{"compound": "tetragonal CuIrO4", "space_group": "I4_1md, No. 109", "system": "neutral copper-on-iridium antisite (Cu(Ir)), 24-atom cell, from the pure elements", "method": "HSE", "remark": "doubtful: it includes the strain energy of another functional's geometry", "E_f [eV]": 4.41}
{"compound": "orthorhombic Ni4Pt3(010) surface", "space_group": "Immm, No. 71", "system": "7.1 Å film", "method": "WC", "work function [eV]": 4.87}
{"compound": "monoclinic CaPbSe4Sr2", "space_group": "P2/m, No. 10", "system": "neutral lead-on-calcium antisite (Pb(Ca)), 32-atom cell, from the pure elements", "method": "GGA-PBEsol", "E_f [eV]": 3.05}
{"compound": "LaUAs2", "space_group": "P4/mmm", "system": "(110) surface, 11.8 Å film", "method": "GGA-PBEsol", "D(E) averaged from about 0.2 eV below to about 0.2 eV above EF [states/eV per atom]": 1.998, "spin polarisation in the vicinity of the Fermi level [%]": 82.73, "highest spin magnetic moment among all atomic sites [μB]": 2.186}
{"compound": "tetragonal CoGa2Ir(110) surface", "space_group": "P4/mmm, No. 123", "system": "4.2 Å film", "method": "HSE", "net magnetization [Bohr magnetons per atom]": 0.34}
{"compound": "tetragonal IrLaNSi", "space_group": "P4/nmm, No. 129", "system": "gallium substitutional on silicon (Ga(Si)), 1 in 8", "method": "GGA-PBEsol", "D(E) averaged from about 0.4 eV below to about 0.4 eV above EF [states/eV per atom]": 0.352}
{"compound": "hexagonal CoNbP", "space_group": "P-62m, No. 189", "method": "PET-OMat-S (machine-learned potential)", "Voigt–Reuss–Hill shear modulus [GPa]": 102.3, "Hill-averaged Young's modulus [GPa]": 263.5, "elastic stiffness c11 [GPa]": 345.4, "elastic stiffness c12 [GPa]": 131.0, "elastic stiffness c13 [GPa]": 158.5, "elastic stiffness c33 [GPa]": 281.2}
{"compound": "beta-FeLiO4P", "system": "gallium substitutional on iron (Ga(Fe)), 1 in 4", "method": "r²SCAN", "unit cell dimension a [Å]": 5.535, "b [Å]": 8.232, "unit-cell edge length c [Å]": 6.084, "average distance from the dopant site to its 6 nearest neighbors [Å]": 2.029, "change in average atomic volume [%]": -1.678}
{"compound": "orthorhombic Au3In2Sb(010) surface", "space_group": "Cmcm, No. 63", "system": "3.7 Å film", "method": "r²SCAN", "E_surf [J/m2]": 0.55}
{"compound": "monoclinic Ga2IrSr2(010) surface", "space_group": "C2/m, No. 12", "system": "6.5 Å film", "method": "HSE", "calculated energy gap [eV]": 0.00}
{"compound": "TiTaMnIr", "system": "(110) film, about 9 Å thick", "method": "r²SCAN", "remark": "doubtful", "work function [eV]": 4.48}
{"compound": "monoclinic Cd2Pb2S7Sn4Te", "space_group": "Cm, No. 8", "method": "GGA-PBEsol", "ΔH_mix relative to PbCdSn2Te4 (Imma) and PbCdSn2S4 (Imma) [meV atom⁻¹]": 10.34}
{"compound": "monoclinic As4Ga4InN", "space_group": "Cm, No. 8", "system": "neutral indium-on-gallium antisite (In(Ga)) (site 1 of 4), 30-atom cell, from the pure elements", "method": "GAM", "remark": "doubtful: it includes the strain energy of another functional's geometry", "E_f [eV]": 1.08}
{"compound": "hexagonal GeSb4Te7", "space_group": "P-3m1", "system": "Pt substituting for Sb (site 1 of 2), 1 in 16", "method": "LDA", "remark": "doubtful: it includes the strain energy of another functional's geometry", "ΔE_sub [eV]": 0.36}
{"compound": "orthorhombic Ge2Si2TaTi3", "space_group": "Pmm2, No. 25", "method": "r²SCAN", "unit cell dimension a [Å]": 3.632, "b [Å]": 4.549, "unit-cell edge length c [Å]": 7.495}
{"compound": "Cs2GeCl5Br", "space_group": "I4mm", "method": "LDA", "CBM effective mass [m_0]": 0.63}